Within r2SCAN+D3(BJ), ordered SnS0.5Se1.5 in P-3m1 is found to have a harmonic mean of the directional hole effective masses of 0.583 mₑ. Within PBEsol, Bi1 K1 O6 Ti2 in Amm2 is found to have a harmonic mean of the directional hole effective masses of 1.555 mₑ. Within PBE, Zn2Hg2S3Se in Pmm2 (+1.6% uniaxial strain along [100], other dimensions held) (remark: doubtful: the gap is so narrow that the bands may be inverted) is found to have a harmonic mean of the directional hole effective masses of 0.085 mₑ. Cs1 Cu1 O2 in Cmcm (-0.75% biaxial strain in the (001) plane) was studied in PBEsol (remark: doubtful), where its harmonic mean of the directional hole effective masses equals 3.503 mₑ. Within PBE, Ge1 Hf1 O6 Sc2 in R-3 (at 3 GPa) is found to have a harmonic mean of the directional hole effective masses of 1.252 mₑ. Within r2SCAN, Ba4 O15 Sr1 Zr5 in Cmmm (remark: doubtful) is found to have a harmonic mean of the directional hole effective masses of 1.300 mₑ. SnSiO4 in Imm2 was studied in r2SCAN (remark: doubtful), where its harmonic mean of the directional hole effective masses equals 2.891 mₑ. Within PBE, SiO2 in Fd-3m (+1.2% uniaxial strain along [001]) (remark: doubtful) is found to have a harmonic mean of the directional hole effective masses of 1.404 mₑ. Within mBJ, Ba3SrZr2O8 in Amm2 (remark: doubtful) is found to have a harmonic mean of the directional hole effective masses of 2.056 mₑ. Within LDA, Ge3 Se3 Sn1 Te1 in Pm (+0.8% biaxial strain in the (001) plane) is found to have a harmonic mean of the directional hole effective masses of 0.327 mₑ, a strain energy E_s of 0.873 meV/atom and a mean in-plane normal stress in the tension-positive convention of 0.713 GPa. Ge1 Hf1 O8 Si2 in P2 was studied in PBE (remark: doubtful), where its harmonic mean of the directional hole effective masses equals 2.328 mₑ. Cd2 Mg1 O6 Zn3 in Cm was studied in r2SCAN, where its harmonic mean of the directional hole effective masses equals 0.576 mₑ. Within PBE, Bi2 Cl2 O1 Se1 in P-4m2 is found to have a harmonic mean of the directional hole effective masses of 0.643 mₑ. Nb1 O8 Sc1 Si2 in I-4m2 (-3.6% biaxial strain in the (110) plane, other dimensions held) was studied in r2SCAN, where its harmonic mean of the directional hole effective masses equals 2.348 mₑ, its strain energy E_s equals 51.80 meV/atom and its mean in-plane normal stress in the tension-positive convention equals -23.21 GPa. Within r2SCAN, Al3 Cu1 Ga2 O8 in P1 (remark: doubtful) is found to have a harmonic mean of the directional hole effective masses of 6.007 mₑ. O6 Te1 Zn3 in R3 (-1.2% biaxial strain in the (0001) plane) was studied in PBEsol, where its harmonic mean of the directional hole effective masses equals 1.768 mₑ, its strain energy E_s equals 3.545 meV/atom and its mean in-plane normal stress in the tension-positive convention equals -4.167 GPa. Within PBE, Ge4 S1 Se2 Te1 in Pm (-1.5% biaxial strain in the (001) plane, other dimensions held) is found to have a harmonic mean of the directional hole effective masses of 0.878 mₑ. Within LDA, Cd1 Mg1 S1 Te1 in R3m is found to have a harmonic mean of the directional hole effective masses of 0.214 mₑ. ordered Ga0.25Sc0.75N in P-43m was studied in r2SCAN, where its harmonic mean of the directional hole effective masses equals 2.430 mₑ. Within PBE, wurtzite-derived ZnSiN2 (+3% uniaxial strain along [010]) is found to have a harmonic mean of the directional hole effective masses of 1.112 mₑ, a strain energy E_s of 7.785 meV/atom and a tension-positive uniaxial stress of 7.869 GPa. B6 N5 P1 in R3 (-3.6% biaxial strain in the (0001) plane) was studied in revPBE, where its harmonic mean of the directional hole effective masses equals 0.750 mₑ. Within r2SCAN+rVV10, pyrochroite MnH2O2 (remark: not the ground state; doubtful) is found to have a harmonic mean of the directional hole effective masses of 1.257 mₑ. Hf1 O5 W1 in Pmn2_1 (-1% uniaxial strain along [100]) was studied in PBEsol (remark: doubtful), where its harmonic mean of the directional hole effective masses equals 3.072 mₑ. Ge1 O3 Pb1 in Cmcm was studied in PBE+D3, where its harmonic mean of the directional hole effective masses equals 1.241 mₑ.